Calculated properties

We ran PBEsol on HSE06 geometries on Ca on Zr's site next to Cl on O's site in monoclinic ZrO2 (P21/c) (charge 0, spin 1/2, on the O site with 3 Zr at a mean 2.09 Å, about C1 symmetry, nucleus: Zr with 7 O at 2.06 to 2.24 Å, 2.22 Å from the atom with the most spin) (remark: this charge is never the stable one; the isotropic part is numerically unsure by about 3 MHz; the isotropic part lacks core polarization) and found that its isotropic ⁹¹Zr HFCC is 7.53 MHz.
We ran PBEsol on HSE06 geometries on C on O's site next to Mg on Hf's site in HfZrO4 (Pc) (polar orthorhombic phase, Hf and Zr in alternate (001) planes, charge +1, spin 1/2, on the O site with 2 Hf and 1 Zr at a mean 2.11 Å, about C1 symmetry, nucleus: Zr with 7 O at 2.10 to 2.30 Å, 2.98 Å from the atom with the most spin) (remark: this charge is never the stable one; the isotropic part is numerically unsure by about 3 MHz; the isotropic part lacks core polarization) and found that its isotropic ⁹¹Zr HFCC is -23.1 MHz.